{"formula": "RbGaP", "sg": "C2/m", "case": "(010) surface, 9.9 Å film", "xc": "N12-SX", "electron affinity [eV]": 1.3}
{"formula": "WN2", "sg": "P6422", "case": "(11-20) surface plane, 9.7 Å thin film", "xc": "r²SCAN", "calculated band gap [eV]": 0.0}
{"formula": "Ni3Y2B6", "sg": "Cmmm", "case": "(010) surface plane, 4.3 Å thin film", "xc": "GGA-PBEsol", "density of states within about 0.2 eV of the Fermi level [states/eV per atom]": 0.570}
{"formula": "SnAuPd4", "sg": "C2/m", "case": "(100) surface plane, 4.2 Å thin film", "xc": "HSE", "work function [eV]": 4.5}